Crystal; Symmetry; Functional; Atomic volume [Å³ per atom]
MgO₁₂Re₂Sr₄; No. 166; r²SCAN; 12
Ca₆GeO₈; No. 225; r²SCAN; 14
La2H5; I41/amd; r²SCAN; 13
HfBe13; Fm-3c; r²SCAN; 9